Simulation summary

## CH3C(CH)C(CH2)CH3 + O → CH3C(C)C(CH2)CH3 + OH reaction with all species adsorbed on Ru(0001)
r2SCAN+rVV10//rev-vdW-DF2 results
remark: not checked against measurements
ΔE_r (each adsorbed species calculated separately): 0.44 eV

## the reaction TiHF3* + H* → TiF3* + H2* on Al-terminated Al3Ti(110)
rev-vdW-DF2 results
remark: this method puts whole depositions too far uphill
ΔE_r (each adsorbed species calculated separately): 0.76 eV

## amorphous Si3N4 film surface with NH2 and NH site densities of 4.3 and 4.3 nm⁻², respectively, reaction N-H* + HfI4 → N-HfI3* + HI at a full inhibitor layer of acetylacetone (enol) (bound by Hacac + NH2* → C5H7O2* + NH3; 3.4 per nm²), less one molecule per cell,, A = 1.16 nm² per cell
optB88-vdW//r2SCAN+rVV10 results
remark: not checked against measurements; its edge-sharing tetrahedra may be unusually reactive; one patch of a glass that a learned potential made; the slab has a lower form
ΔE_r for non-interacting reactants going to non-interacting products: 0.11 eV

## methylated a-SiO2 (SiOCH model) with 2.8 Si-CH3 and 1.4 OH per nm², reaction O-H* + SiMe3Cl → O-SiMe3* + HCl (SiMe3Cl = chlorotrimethylsilane), A = 1.45 nm² per cell
optB88-vdW//r2SCAN+rVV10 results
remark: not checked against measurements; one patch of a glass that a learned potential made; the slab may have a lower form
adsorbed-product state energy with respect to the isolated reactants: -0.83 eV
ΔE_r for non-interacting reactants going to non-interacting products: -0.42 eV
desorption energy of the gaseous by-product: 0.41 eV

## bare Ge(100), with buckled dimers (p(2×2)), reaction B2H6 → B2H5* + H*, 1.28 nm² cell
r2SCAN+rVV10 results
remark: not checked against measurements; other bonds change too
adsorbed-product state energy with respect to the isolated reactants: -1.29 eV

## rearrangement of the cyclic adsorbate CCCHCHCHCHCHCH to adsorbed CHCHCHCHCCCHCH on the silicon-terminated (011) facet of IrSi in the b < a < c setting
r2SCAN+rVV10//rev-vdW-DF2 results
remark: not checked against measurements
ΔE_r (each adsorbed species calculated separately): -0.60 eV

## surface dissociation step CH3C(CH2)CH3* + * → CH3C(CH2)CH2* + H* on N/Ti-terminated TiN(100)
r2SCAN+rVV10//rev-vdW-DF2 results
remark: not checked against measurements
ΔE_r (each adsorbed species calculated separately): 0.22 eV

## the reaction C2H5* → CH3CH* + H* on Si-terminated C54-TiSi2(111)
optB88-vdW//rev-vdW-DF2 results
remark: not checked against measurements
ΔE_r (each adsorbed species calculated separately): 0.38 eV